{"compound": "YZrB4", "space_group": "#191", "method": "LDA", "remark": "doubtful: it includes the strain energy of another functional's geometry", "enthalpy of formation [eV/atom]": -0.94}